According to r2SCAN on HSE06 geometries, a pair made of a Zr atom occupying an Al lattice site and an O atom occupying a N lattice site in aluminum nitride (AlN) (charge +1, spin 1/2, about Cs symmetry, nucleus: Al with 4 N at 1.87 to 1.90 Å, 3.3 Å from the atom with the most spin) (remark: the isotropic part lacks core polarization) has an isotropic ²⁷Al hyperfine coupling a of 21.0 MHz and an axial ²⁷Al hyperfine coupling b (A∥ = a + 2b) of 1.57 MHz.